Computed values

Formula & Symmetry & Case & Method & Computed energy band gap [eV] \\
\hline
In$_{2}$GaAl$_{2}$P$_{5}$ (11$\bar{2}$0) surface & R3m, #160 & 8.0 Å film & HSE06+D3(BJ) & 2.1 \\
TaWMoS$_{6}$ & Cm, #8 & - & DFT-LDA & 0.0 \\